Calculated properties

Calculations on Zn2Cd3SSe4 [Imm2] (+0.75% biaxial strain in the (001) plane) with hybrid DFT (HSE06) yield a calculated lowest direct bandgap of 1.824 eV, a strain energy Es of 0.524 meV/atom and a mean in-plane normal stress in the tension-positive convention of 0.432 GPa.